Calculated properties

DFT-r2SCAN gives rhombohedral InAl3P2As2 (space group #160) (pressure: 2 GPa) a V/N of 22 Å³/atom.
DFT-HSE06 predicts that B2 TiRh (space group #221) (remark: without LO-TO splitting) has a maximum zone-center phonon frequency (no LO-TO splitting) of 185 1/cm.
DFT-r2SCAN gives CoB2 (space group P63/mmc) a minimum optical phonon frequency ω_min at the Γ point (imaginary modes negative) of 255.2 1/cm.
DFT-HSE06 predicts that rhombohedral VNbC (space group #160) has a calculated band gap of 0.0 eV.
HISS gives CaInGeH (space group P3m1) (remark: without LO-TO splitting) a maximum zone-center phonon frequency (no LO-TO splitting) of 1213 1/cm.
DFT-PBEsol gives trigonal YScAu2Ga2 (space group #164) an E_form of -0.8 eV atom⁻¹.
DFT-r2SCAN gives wurtzite-derived Mg2PN3 an E_form of -1.2 eV atom⁻¹.
HLE16 gives Fr2ZnCdI6 (space group P-3m1) (on the lattice of Fr2MgZnI6) a relative permittivity εr (electronic contribution, averaged over directions) of 3.164, a long-wavelength index of refraction (isotropic average) of 1.779 and a Δn (ne − no) of 0.071.